First-principles data

1. NH₂/NH-terminated amorphous Si₃N₄ (4.3 NH₂/nm², 4.3 NH/nm²), reaction N-H* + HfCl4 → N-HfCl3* + HCl at a full inhibitor layer of HCOOH (bound by HCOOH + NH2* → CHO2* + NH3; 4.3 per nm²), in-plane cell area 1.16 nm², pressure of the gas 10 Pa: transition-state theory on optB88-vdW//r2SCAN+rVV10 (remark: not checked against measurements; its edge-sharing tetrahedra may be unusually reactive; one patch of a glass that a learned potential made; the slab has a lower form; with estimated vibrations) activation energy of the reaction from the adsorbed state, from the local Arrhenius slope at 250 °C 1.71 eV, decadic logarithm of the rate coefficient in s⁻¹ for reaction out of the adsorbed state at 250 °C -3.3, lg of the reactive collision probability at the surface at 250 °C -5.2
2. theta-NTa (space group P6̄m2), Ga_Ta: DFT-PBEsol (remark: not checked against measurements) defect relaxation volume 0.3 Å3, dE_f/dε for biaxial strain in the (001) plane, tension positive 34 meV/%, dE_f/dε (uniaxial stress ∥ [100], tensile ε > 0) 12 meV/%
3. the gas-phase reaction AsH2(NEtMe) → AsH2(NHMe) + C2H4: r2SCAN-D4//PBE0-D3(BJ) (remark: not checked against measurements) 298 K reaction enthalpy 82.4 kJ mol⁻¹
4. GePtZr (space group Pnma), after r2SCAN structural relaxation, unit cell with b < a < c: r2SCAN+SOC (remark: its Fermi surface is small, so slight doping could change this greatly) G/A (ballistic) across (001) 0.0316 ×10¹⁵ S/m², G/A (ballistic) across (100) 0.0333 ×10¹⁵ S/m², G/A (ballistic) across (010) 0.0438 ×10¹⁵ S/m², G/A (ballistic) across (110) 0.0421 ×10¹⁵ S/m², G/A (ballistic) across (101) 0.0331 ×10¹⁵ S/m², G/A (ballistic) across (011) 0.0418 ×10¹⁵ S/m²
5. clean Ge-terminated Si(001)-(2×1), reaction In (adatom) + Ge (top layer) → In (top layer) + Ge (adatom) (an adatom's exchange into the top layer), A = 2.36 nm² per surface cell: HSE06-D3(BJ)//r2SCAN+rVV10 (remark: not checked against measurements) reaction energy (negative = exothermic) 1.23 eV, ΔE_rxn, product at the best site found 1.03 eV
6. diamond cubic Si, (Sn_Si–C_Si) defect complex, charge 0, C3v symmetry, atom: the defect's C, with 3 Si and 1 Sn as neighbours: DFT (r2SCAN) Einstein frequency along the stiffest axis (all other atoms fixed) 585 1/cm, Einstein wavenumber along the intermediate principal axis (all other atoms fixed) 581 1/cm, single-atom vibrational frequency in the softest direction with all other atoms frozen 522 1/cm
7. cubic AsB (space group F4̄3m), Mg_B, q = -1, without phonon-carrier scattering: PBEsol (partly with r2SCAN force constants) + T-matrix and Boltzmann transport (remark: the same calculation in r2SCAN missed its lab check on dopants that give free carriers) lattice thermal conductivity (LTC) with 1 × 10^17 defects/cm^3 at T = 300 K 1230 W/m·K, lattice component of the thermal conductivity at 300 K with 1 × 10¹⁸ defects per cm³ 1020 W/m·K, κ_ph (T = 300 K, n_def = 1 × 10¹⁹ cm⁻³) 455 W/m·K, lattice thermal conductivity at 300 K for a defect concentration of 1 × 10²⁰ cm⁻³ 126 W/m·K, phonon thermal conductivity at 300 K and a defect density of 1 × 10²¹ cm⁻³ 42.3 W/m·K
8. Ir (space group Fm-3m), Cl trapped at a vacancy, vacancies in equilibrium, under 1 bar of Cl2, if no compound forms: DFT (r2SCAN) (remark: not checked against measurements) base-10 logarithm of the solid solubility of chlorine at 100 °C in atoms per matrix atom -63.2, base-10 logarithm of the solid solubility of chlorine at 400 °C in atoms per matrix atom -36.5, base-10 logarithm of the solid solubility of chlorine at 800 °C in atoms per matrix atom -24.1
9. interstitial N at the asymmetric 52.2° grain boundary (3 -4 0)/(2 -11 10) (Σ75) in bcc Mo, site ranked 1 of 147 from the most stable by a learned potential, 0.67 solute atoms per nm²: PBEsol + Landauer transport (remark: the same calculation in r2SCAN missed its lab check on pure metals' clean boundaries) solute-induced increase in specific grain boundary resistance 0.023 fΩ m², specific resistance 0.929 fΩ m², R̄ (incident from (3 4̄ 0) grain) 53.4 %, R̄ (incident from (2 1̄1 10) grain) 52.7 %, conductance per area from the Landauer formula 0.5708 ×10¹⁵ S/m²
10. bare Ru(0001), (cyclopentadienyl)tris(dimethylamido)hafnium adsorbed on a full inhibitor layer of 3-hexyne (bound by hexyne → C6H9* + ½ H2; 3.2 per nm²), less one molecule per cell,, 1.57 nm² cell: r2SCAN+rVV10 (remark: not checked against measurements) molecular E_ads, negative for exothermic adsorption -0.77 eV
11. bond-switching model of amorphous SiO₂ at normal density, one CH4 molecule, transition state with closest guest–host pair H···O at 2.11 Å, in one cell's bottleneck, bounded by a ring of 7 Si plus 7 O and centred 2.22 Å from the nearest atom of the glass without the guest: r2SCAN+rVV10 (remark: the glass is a bond-switching model) 7th highest harmonic frequency of the guest (host atoms fixed) 1390 1/cm, 8th highest harmonic frequency of the guest (host atoms fixed) 1350 1/cm, 9th highest harmonic frequency of the guest (host atoms fixed) 1340 1/cm, 10th highest harmonic frequency of the guest (host atoms fixed) 600 1/cm, 11th highest harmonic frequency of the guest (host atoms fixed) 500 1/cm, 12th highest harmonic frequency of the guest (host atoms fixed) 400 1/cm
12. Pt (space group Fm3̄m), (001)[110] shear loading, all other σ_ij = 0: DFT (r2SCAN) (remark: a lower, probably false magnetic state was set aside) strain energy at 1.4% shear strain 0.5 meV atom⁻¹, strain energy at 3.5% shear strain 2.9 meV atom⁻¹
13. anatase TiO2 with 4 In for Ti and 4 Sb for Ti in 8 formula units, lowest arrangement found, stress-free, space group I-4m2, the ideal anatase cell's axes a ≤ b: DFT (LDA) (remark: the same calculation in r2SCAN+rVV10 missed its lab check) soft-mode frequency along the a axis 237 1/cm, soft-mode frequency (E ∥ b) 237 1/cm, soft-mode frequency along the c axis 236 1/cm, ratio of the soft-mode dielectric strength to the ionic permittivity along a 0.61, b-axis soft-mode contribution normalized to the b-axis ionic dielectric constant 0.61, fraction of the c-axis ionic permittivity due to the soft mode 0.40
14. GaInO₄Zn (space group P2/m), Mn_Ga, Ga and Zn ordered in rows, charge +1, spin 3/2, about Cs symmetry, nucleus: O with 1 Mn at 1.85 Å, 1 Ga at 1.90 Å and 1 Zn at 2.07 Å, 1.85 Å from the atom with the most spin, mean of 2 alike: PBEsol on HSE06 geometries isotropic ¹⁷O HFCC -11.1 MHz, anisotropic part b of the ¹⁷O hyperfine interaction (A∥ = a_iso + 2b) 4.10 MHz, ¹⁷O C_Q 5.30 MHz, net spin within the atom's Voronoi cell 0.077 electrons
15. otherwise clean Si(001)-2×1 in which one As atom sits in the nearest like top site that has no bond to the site, reaction Cl* + H* → HCl(g) (recombinative desorption) at the two atoms of one dimer (Si-Cl and Si-H), A = 2.36 nm² per surface cell: r2SCAN+rVV10 (remark: not checked against measurements) net reaction energy to the desorbed, separated products 2.96 eV, reaction energy to the adsorbed products, before desorption 2.73 eV, desorption energy of the gaseous product 0.23 eV
16. hydrolytic cleavage of the Si–O bond in a SiF₃-OGe(OH)₃ cluster representing the oxide of SiGe in water, 3 additional explicit water molecules, pure water, associative mechanism: r2SCAN-D4/SMD//B3LYP-D4 (remark: this method missed its lab check; the change with temperature is unreliable) log10 of the per-bond transition state theory rate in s⁻¹ at 80 °C in pure H2O 8.1, log10 of the per-bond transition state theory rate in s⁻¹ at 160 °C in pure H2O 7.2
17. the gas-phase dissociative ionization e⁻ + SiMe2(OH) → SiMe(OH)⁺ + CH3 + 2 e⁻: ωB97M-V//ωB97X-D3(BJ) (remark: not checked against measurements) E_th (thermochemical, 0 K) 10.27 eV
18. gas-phase reaction Rh(Me-amd)(cod) + NH3 → Rh(NH2)(cod) + HMe-amd, Me-amd: N,N'-dimethylacetamidinato, cod: 1,5-cyclooctadiene: transition-state theory on PBE0-D3(BJ) (remark: not checked against measurements; the saddle lies below the separated products; the reactants first form a complex; the barrier from the reactants' complex may be much higher) log10 of the pseudo-first-order rate constant in s⁻¹ at 100 Pa of co-reactant and 200 °C -5.6, log10 of the pseudo-first-order rate constant in s⁻¹ at 100 Pa of co-reactant and 300 °C -3.0, log10 of the pseudo-first-order rate constant in s⁻¹ at 100 Pa of co-reactant and 400 °C -1.1
19. alpha-Al₂O₃ (space group R3̄c), (Hᵢ–F_O) defect complex, charge -1, spin 1/2, about C1 symmetry, nucleus: Al with 5 O at 1.85 to 2.13 Å, with the most spin: PBEsol on HSE06 geometries (remark: this charge is never the stable one; the isotropic part lacks core polarization) isotropic hyperfine parameter a for ²⁷Al 893 MHz, b(²⁷Al) = (A_∥ − A_iso)/2 24.5 MHz
20. bare NiSi(010), in the setting Pnma, whose b is the shortest axis, Cl atom (bonded to Si, and to Ni of the surface; one of 2 alike) of intact adsorbed SiH2Cl2, coverage 0.89 per nm²: PBEsol ΔSCF on r2SCAN+rVV10 geometries (remark: its lab check passed, but had no case like this; the thin slab distorts; the surface is metastable, as it has a lower form; at best metastable, as a reacted form is lower) Cl 2p3/2 core-electron binding energy (CEBE) from E_F on a scale anchored to one measured line 198.61 eV
21. hydroxylated monoclinic ZrO2(-111), with 4.5 bridging OH per nm², bis(2,4-dimethylpentadienyl)ruthenium adsorbed, 1.33 nm² cell: r2SCAN+rVV10 shortest distance from the molecule's C to the surface's Zr 2.93 Å, Bader charge of the adsorbate 0.02 e
22. Co(100) slab (space group Fm3̄m), outermost Co atom of a relaxed 1×1 slab, thickness 15.6 Å, interlayer spacing 1.73 Å at the cleavage plane: DFT-PBEsol outward displacement from the ideal bulk position -0.05 Å, lateral displacement relative to the bulk-terminated position 0.00 Å, Bader effective charge Q 0.00 e, d_min(Co-Co) 2.405 Å, site-resolved magnetic moment 1.84 Bohr magnetons
23. CH₂C(CH)CH₂ adsorbed on the Al-terminated RuAl(100) surface: RPBE//rev-vdW-DF2 (remark: the same calculation in rev-vdW-DF2 missed its lab check) formation energy with CH₄(g) and H₂(g) as reference states 4.64 eV
24. aqueous species WO₂Cl₂(OH)(H₂O)⁻, singlet with a distorted octahedral ligand arrangement: ωB97M-V/SMD//B3LYP-D4 with no outer waters smallest W–Cl Wiberg bond index (WBI) 0.40, largest W–Cl Wiberg bond order 0.62, smallest Wiberg bond order between W and an oxo ligand 1.67, largest Wiberg bond order between W and an oxo ligand 1.69, WBI(W–OH) 0.77, tungsten–water Wiberg bond order (WBO) 0.18